{"formula": "V vacancy on Al/V-terminated D022 Al3V(112)", "case": "bulk-truncated surface", "xc": "RPBE", "remark": "not checked against measurements; uses lower magnetic states in which it wasn't relaxed; this ideal face wouldn't be stable in equilibrium", "300 °C effective formation energy referred to the bulk crystal at stoichiometry [eV]": 0.20}
{"formula": "Os2Al3", "sg": "I4/mmm", "case": "Os vacancy", "xc": "RPBE", "remark": "the same calculation in r2SCAN missed its lab check on diffusion in compounds; uses lower magnetic states in which it wasn't relaxed", "E_f,eff (300 °C, stoichiometric composition) [eV]": 1.66}
{"formula": "Cu vacancy on Al/Cu-terminated D513 Cu2Al3(10-10)", "case": "bulk-truncated surface, most stable termination", "xc": "PBEsol", "remark": "not checked against measurements; its lowest form is Cu vacancy plus Al on Cu's site plus Cu on Al's site; this ideal face wouldn't be stable in equilibrium", "300 °C effective formation energy referred to the bulk crystal at stoichiometry [eV]": -0.17}
{"formula": "Ni adatom on Al/Ni-terminated D513 Ni2Al3(01-11)", "case": "bulk-truncated surface, most stable termination", "xc": "r²SCAN", "remark": "not checked against measurements; a lower form of the defect may exist; uses lower magnetic states in which it wasn't relaxed; this ideal face wouldn't be stable in equilibrium", "300 °C effective formation energy referred to the bulk crystal at stoichiometry [eV]": 1.34}
{"formula": "Al3Y", "sg": "P63/mmc", "case": "Al-Y divacancy", "xc": "PBEsol", "remark": "the same calculation in r2SCAN missed its lab check on diffusion in compounds", "E_f,eff (300 °C, stoichiometric composition) [eV]": 3.41}
{"formula": "Al vacancy on Al/Sc-terminated C15 Al2Sc(110)", "case": "bulk-truncated surface, most stable termination", "xc": "r²SCAN", "remark": "not checked against measurements; its lowest form is Al vacancy plus Al on Sc's site plus Sc on Al's site; uses lower magnetic states in which it wasn't relaxed; this ideal face wouldn't be stable in equilibrium", "300 °C effective formation energy referred to the bulk crystal at stoichiometry [eV]": 0.91}
{"formula": "iridium monosilicide", "sg": "Pnma", "case": "V_IrV_Si", "xc": "RPBE", "remark": "the same calculation in r2SCAN missed its lab check on diffusion in compounds; the perfect crystal would probably distort at 0 K; the crystal distorts easily, so it may depend on the cell; may not be converged with the cell's size", "E_f,eff (300 °C, stoichiometric composition) [eV]": 2.92}
{"formula": "Si adatom on the Ca-terminated CaSi(010) surface (CrB structure)", "case": "bulk-truncated surface, most stable termination", "xc": "RPBE", "remark": "not checked against measurements", "300 °C effective formation energy referred to the bulk crystal at stoichiometry [eV]": 0.43}
{"formula": "Al3Nb", "sg": "I4/mmm", "case": "Al on Nb's site paired with one Nb vacancy, D022 structure", "xc": "RPBE", "remark": "the same calculation in r2SCAN missed its lab check on diffusion in compounds", "E_f,eff (300 °C, stoichiometric composition) [eV]": 4.09}
{"formula": "Al adatom on Al₃Hf(101) (D022 structure, Al-terminated)", "case": "bulk-truncated surface, most stable termination", "xc": "RPBE", "remark": "not checked against measurements", "300 °C effective formation energy referred to the bulk crystal at stoichiometry [eV]": 0.82}
{"formula": "the Rh adatom on Al-terminated CsCl-type RhAl(210)", "case": "ideal cut, lowest-energy termination", "xc": "PBEsol", "remark": "not checked against measurements", "300 °C effective formation energy referred to the bulk crystal at stoichiometry [eV]": 0.68}
{"formula": "ruthenium monosilicide", "sg": "Pm3̄m", "case": "Siᵢ", "xc": "r²SCAN", "remark": "not checked against measurements", "E_f,eff (300 °C, stoichiometric composition) [eV]": 6.29}
{"formula": "Hf vacancy on Si-terminated C49 HfSi2(021)", "case": "bulk-truncated surface", "xc": "PBEsol", "remark": "not checked against measurements; its lowest form is Si vacancy plus Hf vacancy plus Si adatom; a lower form of the defect may exist; another, rearranged cut of this plane is lower; this ideal face wouldn't be stable in equilibrium", "300 °C effective formation energy referred to the bulk crystal at stoichiometry [eV]": 1.06}
{"formula": "the Ti adatom on Al-terminated L10 TiAl(100)", "case": "ideal cut, lowest-energy termination", "xc": "PBEsol", "remark": "not checked against measurements; uses lower magnetic states in which it wasn't relaxed", "300 °C effective formation energy referred to the bulk crystal at stoichiometry [eV]": 0.77}
{"formula": "AuAl", "sg": "P21/m", "case": "Al on Au's site paired with one Au vacancy, cell with β = 92°", "xc": "RPBE", "remark": "the same calculation in r2SCAN missed its lab check on diffusion in compounds", "E_f,eff (300 °C, stoichiometric composition) [eV]": 1.20}
{"formula": "the Zr adatom on Si/Zr-terminated CrB-type ZrSi(001)", "case": "ideal cut", "xc": "RPBE", "remark": "not checked against measurements; its lowest form is Zr on Si's site plus Si adatom; this ideal face wouldn't be stable in equilibrium", "300 °C effective formation energy referred to the bulk crystal at stoichiometry [eV]": 1.54}
{"formula": "Ti adatom on Al-terminated Cmmm Al2Ti(110)", "case": "ideally cut slab, most stable surface termination, lattice constants b > a", "xc": "PBEsol", "remark": "not checked against measurements; its lowest form is Ti on Al's site plus Al adatom; uses lower magnetic states in which it wasn't relaxed; this ideal face wouldn't be stable in equilibrium", "300 °C effective formation energy referred to the bulk crystal at stoichiometry [eV]": 0.76}
{"formula": "Ca atom adsorbed on Al-terminated Al₄Ca(101) (I4/mmm phase)", "case": "bulk-truncated surface, most stable termination", "xc": "PBEsol", "remark": "not checked against measurements; this ideal face wouldn't be stable in equilibrium", "300 °C effective formation energy referred to the bulk crystal at stoichiometry [eV]": -0.30}
{"formula": "PtAl", "sg": "P213", "case": "Pt-Al divacancy", "xc": "RPBE", "remark": "the same calculation in r2SCAN missed its lab check on diffusion in compounds", "E_f,eff (300 °C, stoichiometric composition) [eV]": 2.59}
{"formula": "the Au vacancy on Al-terminated fluorite AuAl2(111)", "case": "ideal cut, lowest-energy termination", "xc": "RPBE", "remark": "not checked against measurements; its lowest form is Al vacancy plus Al on Au's site; this ideal face wouldn't be stable in equilibrium", "300 °C effective formation energy referred to the bulk crystal at stoichiometry [eV]": 0.84}
{"formula": "the Si vacancy on Si-terminated W5Si3-type W5Si3(110)", "case": "top atoms shifted to the lowest form found in the cut's own cell", "xc": "RPBE", "remark": "not checked against measurements", "300 °C effective formation energy referred to the bulk crystal at stoichiometry [eV]": 1.54}
{"formula": "nickel monoaluminide", "sg": "Pm3̄m", "case": "Ni–vacancy pair on the Al sublattice", "xc": "RPBE", "remark": "the same calculation in r2SCAN missed its lab check on diffusion in compounds; its lowest form is Ni vacancy plus 2 × Ni on Al's site", "E_f,eff (300 °C, stoichiometric composition) [eV]": 1.61}
{"formula": "Pd adatom on a Fe₂P-type Pd₂Si(101̄1) surface whose outermost layer is palladium", "case": "bulk-truncated surface, most stable termination", "xc": "PBEsol", "remark": "not checked against measurements; the crystal distorts easily, so it may depend on the cell", "300 °C effective formation energy referred to the bulk crystal at stoichiometry [eV]": 0.13}
{"formula": "Al vacancy on Al-terminated L12 Al3Sc(110)", "case": "bulk-truncated surface, most stable termination", "xc": "r²SCAN", "remark": "not checked against measurements", "300 °C effective formation energy referred to the bulk crystal at stoichiometry [eV]": 0.41}